First-principles data

With rev-vdW-DF2, we obtain for AlTiGeN (P-6m2) (-3% biaxial strain in the (0001) plane) a perpendicular strain ε_⊥ along the (0001) normal of 0.975 %.
Calculations on Co3Ni3GeSi2 (Pm) (on the lattice of Pd3Ni3GeSi2) with PBEsol yield a density of states N(E) averaged over approximately E_F ± 0.2 eV of 1.010 states/eV per atom, a spin polarisation in the vicinity of the Fermi level of -60.41 % and a highest spin magnetic moment among all atomic sites of 1.072 μB.
Calculations on Ge2N2O (Cc) (uniaxially strained by -0.5% along [010]) with PBEsol yield a d_max from Ge to its first coordination shell of 1.859 Å.
With PET-OMat-S+D3(BJ) (machine-learned potential), we obtain for Ge5SiN8 (R-3m) an elastic stiffness coefficient c44 of 161.1 GPa.